| Formula | Symmetry | Functional | Remark | Highest-frequency Γ mode without LO–TO splitting [1/cm] |
|---|---|---|---|---|
| In4GaN5 | R3m | PET-OMat-S (machine-learned potential) | without LO-TO splitting | 616 |
| fluorite-type Ga2Pt | Fm-3m | MACE-MPA-0 (machine-learned potential) | without LO-TO splitting | 155 |